Calculated properties

1. interstitial O in amorphous Ga-Zn oxide (Ga:Zn = 2:1), at a site where it rests at charge 0 as a peroxide ion, with O bonded to Ga at 1.90 Å, Zn at 2.15 Å, Zn at 2.31 Å, and O bonded to Zn at 2.01 Å, Zn at 2.04 Å: HSE06 (relaxed in HSE06) (remark: a learned potential made the glass; not checked against measurements, and a related check on crystals missed; the RPA puts such levels lower in energy; one site in one model) E_CBM - E(0/-2) 1.59 eV
2. 4-atom Fe cluster on the Ru(0001) surface, lowest form found, unreacted with the surface: r2SCAN+rVV10 (remark: this method missed its lab check; a larger cell may hold a lower, longer shape; the program warned about an electronic state; its magnetic state differs between methods) binding energy per atom relative to isolated adatoms (positive = bound) 0.14 eV, binding energy of one atom to the rest of the adsorbed cluster, relative to an isolated adatom (positive if bound) 0.23 eV, formation energy per atom relative to the bulk metal 0.38 eV, energy released per atom on forming the adsorbed cluster from free gas-phase atoms (positive if exothermic) 4.51 eV, fragmentation energy, N → 2 + 2 atoms, both fragments adsorbed 0.44 eV
3. gaseous [V(OH)4]2: PBE0-D3(BJ) (remark: a ground state's spin is unsure) spin-state splitting EBS-singlet − E_triplet 0.1 kJ/mol
4. a-InGaZnO (In:Ga:Zn = 2:1:1), O atom (bonded to 2 In and 1 Ga; 3.45 Å from the defect) at interstitial H (charge -1; as a hydroxyl; nearest metals In at 2.5 Å, In at 2.7 Å, Zn at 2.8 Å, Zn at 2.8 Å and In at 2.9 Å): HSE06 on r2SCAN geometries (remark: such values missed their lab check; a learned potential made the glass; the structure isn't a minimum in HSE06; metals trap two of the electrons, and in HSE06 such forms are almost never as stable as charge +1; includes a lasting rearrangement of the glass) C_Q (e²qQ/h) of ¹⁷O 5.24 MHz
5. adatom of Se on free-standing pentagonal monolayer PdSe2: rev-vdW-DF2 (remark: depends on the cell's size; not checked against measurements) neutral-state formation energy with the Se chemical potential set to elemental solid Se 0.67 eV, formation energy at q = 0 under selenium-rich conditions 0.67 eV, formation energy at q = 0 under palladium-rich conditions 0.86 eV
6. the second intermediate in the aqueous cleavage of the Si-Si bond of Si(OH)3-SiH3 (a cluster model of silicon) by water (helped by ethylenediamine), 3 further explicit waters, etchant at 1 mol/L, associative path; at this point: with the bond broken and a new group on the center: ωB97M-V/SMD//B3LYP-D4 central Si atomic charge (IAO) 1.93 e, IAO charge q(Si) of the leaving atom -0.26 e
7. TiB2 (P6/mmm), Co on B's site, rich limits set by the pure elements or spontaneous vacancies, ignoring other compounds: optB86b-vdW on r2SCAN geometries (remark: not checked against measurements; may not be converged with the cell's size) solution energy of Co under Ti-rich conditions, relative to bulk Co 2.06 eV, solution energy of Co under B-rich conditions, relative to bulk Co 3.71 eV
8. H/4H-SiC(000-1) with bilayer steps, band of the Si-H stretch of SiH bonded to three C (2 modes per cell) at the reacting site before the step H* + H* → H2(g) (at two neighbouring atoms of a step's edge (Si-H and Si-H); with very narrow terraces), 2.6 nm² cell: PBEsol harmonic vibrational frequency (intensity-weighted average) 2064 cm-1
9. corundum-type gallia, chromium-for-gallium substitution (Cr_Ga): DD-RSH-CAM (remark: less sure for a partly filled d or f shell; the host's gap may be too wide; this method missed its lab check) E(+2/+1) - E_VBM 1.11 eV, E_CBM - E(+2/+1) 4.80 eV, E(+1/0) - E_VBM 1.59 eV, E_CBM - E(+1/0) 4.31 eV
10. the reaction Rh(acac)3(g) + 6 chd(g) → Rh(s) + 11/2 C6H6(g) + 6 CH3C(CH2)OH(g), acac: acetylacetonate, chd: 1,3-cyclohexadiene: rev-vdW-DF2 (remark: this method missed its lab check, putting depositions too far uphill) ΔE_elec of reaction -0.96 eV, thermodynamic driving force as ΔG of reaction at 200 °C, each gas at 1 bar -4.69 eV, thermodynamic driving force as ΔG of reaction at 300 °C, each gas at 1 bar -5.42 eV, thermodynamic driving force as ΔG of reaction at 400 °C, each gas at 1 bar -6.15 eV
11. clean (001) face of TiSi2 in the C54 structure, surface Ti atom (bonded to 8 Si, and to Cl of the adsorbate; level with the adsorbate-free surface's top heavy atom; one of 3 alike) beside reacted SiCl4 (split into Cl3Si (on Si and Ti) and Cl (on Ti)), coverage 0.64 per nm²: PBEsol ΔSCF on r2SCAN+rVV10 geometries (remark: its lab check passed, but had no case like this; the thin slab distorts; the surface is metastable, as it has a lower form; its calibration, in a metal, may not carry over; other products may be lower) Ti 2p3/2 binding energy (referenced to the Fermi level, calibrated to one measured line) 453.85 eV
12. bare monoclinic HfO2(001), ordered monolayer of the thiol C12H26S (R-SH → RS* + H*, R = dodecyl, H* on a surface anion), 2.53 molecules per nm², 2 per cell: BEEF-vdW on rev-vdW-DF2 geometries (remark: not checked against measurements; includes a rearrangement of the surface) reaction energy per molecule relative to the uncoated surface and gas-phase molecules (negative = favorable) -1.87 eV
13. amorphous InGaZnO4 (cooled at 3 K/ps), Zn atom (bonded to 4 O at 1.98 to 2.01 Å), defect-free, quenched sample 8: LAK on r2SCAN geometries (remark: such values missed their lab check; a learned potential made the glass) ⁶⁷Zn quadrupole coupling constant (C_Q) -12.6 MHz
14. a-In-Zn-O (cation ratio In:Zn = 1:3), In atom (neighbours O at 2.16, 2.18, 2.19, 2.20, 2.24 and 2.45 Å; nearest metal Zn at 2.96 Å; 4.02 Å from the defect) at an O vacancy (charge +1; the missing O was bonded to 1 In and 3 Zn; nearest metals Zn at 1.6 Å, In at 2.1 Å, Zn at 2.1 Å, Zn at 2.5 Å and Zn at 3.1 Å): LAK on r2SCAN geometries (remark: not checked against measurements; a learned potential made the glass; it may ionize in a larger cell; the isotropic part lacks core polarization; this form is never the stable one in HSE06) ¹¹⁵In isotropic hyperfine coupling constant 85.0 MHz, A_min(¹¹⁵In) (hyperfine principal value of smallest magnitude) 84.0 MHz, A_mid(¹¹⁵In) (hyperfine principal value of intermediate magnitude) 85.0 MHz, A_max(¹¹⁵In) (hyperfine principal value of largest magnitude) 86.0 MHz
15. SiCl3 neutral loss (Si(SiCl3)Cl⁻ → SiCl⁻, gas phase): ωB97M-V//ωB97X-D3(BJ) (remark: not checked against measurements) dissociation energy D_0 3.74 eV
16. Ta at a Σ = 19 (116)[1-10] symmetric tilt GB in body-centred cubic Mo, one solute atom per 0.61 nm²: RPBE (remark: only its sign in r2SCAN was checked against measurements) Rice-Wang change in cleavage work per impurity atom (negative when embrittling), impurity left in place on cleavage 0.39 eV